Σ99 (771)[1-10] symmetric tilt grain boundary in fcc Cu, elongated normal to the grain boundary at 0 K with transverse dimensions constrained, 66-site bicrystal of least width 2.5 Å, boundaries separated by 12 Å, 450 eV plane-wave cutoff, strain based on the clean bicrystal's length, positive values tensile by r2SCAN (remark: a lower structure of the boundary exists; not fully relaxed; a rearranged structure's, as it has already given way in part) => tensile stress at 21% strain 14.0 GPa, tensile stress at 24% strain 13.9 GPa, tensile stress at 27% strain 13.0 GPa
perfect crystal of L12 Al3Sc, T = 0 K, pulled ⊥ (111), fixed transverse lattice, no shear, minimal cell (no slip possible), σ > 0 in tension by RPBE => tensile stress at 0% strain 0.0 GPa, tensile stress at 3% strain 4.4 GPa, tensile stress at 6% strain 7.8 GPa, tensile stress at 9% strain 10.1 GPa, tensile stress at 12% strain 11.6 GPa, tensile stress at 15% strain 12.8 GPa
Cd substituting for Ti at the (11-21)[1-100] symmetric tilt grain boundary in hcp Ti, one cadmium atom for every 0.25 nm² of grain boundary, elongated normal to it at 0 K with transverse dimensions constrained, 36-site bicrystal of least width 5.1 Å, boundaries separated by 13 Å, strain based on the clean bicrystal's length, positive values tensile by RPBE (remark: a lower structure of the boundary may exist; the cell's two boundaries interact; the boundary hardly binds this guest, so it's unlikely to reach this coverage; not fully relaxed) => tensile stress at 15% strain 7.5 GPa
interstitial B at the Σ5 (210)[001] symmetric tilt grain boundary in CsCl-type NiAl, one boron atom for every 0.37 nm² of grain boundary, elongated normal to it at 0 K with transverse dimensions constrained, 88-site bicrystal of least width 5.7 Å, boundaries separated by 14 Å, strain based on the clean bicrystal's length, positive values tensile by PBEsol (remark: not fully relaxed) => tensile stress at 15.75% strain 13.9 GPa, tensile stress at 16.5% strain 13.5 GPa, tensile stress at 18% strain 11.9 GPa, tensile stress at 21% strain 12.2 GPa, tensile stress at 24% strain 11.1 GPa
the Σ9 (221)[1-10] symmetric tilt grain boundary in fcc Ir, pulled along its normal at 0 K with the lateral lattice held, 76-site bicrystal 5.4 Å across at its narrowest with boundaries 13 Å apart, 450 eV cutoff, strain counted from the clean bicrystal's length, tension positive by r2SCAN => tensile stress at 0% strain -0.2 GPa, tensile stress at 3% strain 15.3 GPa, tensile stress at 6% strain 26.9 GPa, tensile stress at 9% strain 33.0 GPa
Tl substituting for Au at the Σ9 (221)[1-10] symmetric tilt grain boundary in fcc Au, one Tl atom per 0.51 nm² of boundary, pulled along its normal at 0 K with the lateral lattice held, 76-site bicrystal 5.8 Å across at its narrowest with boundaries 13 Å apart, strain counted from the clean bicrystal's length, tension positive by PBEsol => tensile stress at 0% strain -0.9 GPa, tensile stress at 3% strain 4.2 GPa, tensile stress at 6% strain 7.7 GPa, tensile stress at 9% strain 9.8 GPa, tensile stress at 10.5% strain 10.5 GPa, tensile stress at 11.25% strain 10.9 GPa
a perfect crystal of fcc Ag, pulled normal to (111) at 0 K with the lateral lattice held and no shear, in its smallest cell, which allows no slip, tension positive by PBEsol => tensile stress at 30% strain 13.4 GPa
bcc Mo (perfect crystal), T = 0 K, pulled ⊥ (332), fixed transverse lattice, no shear, minimal cell (no slip possible), σ > 0 in tension by r2SCAN => tensile stress at 0% strain -0.1 GPa, tensile stress at 3% strain 11.0 GPa, tensile stress at 6% strain 19.7 GPa, tensile stress at 9% strain 26.4 GPa, tensile stress at 12% strain 31.5 GPa, tensile stress at 15% strain 35.4 GPa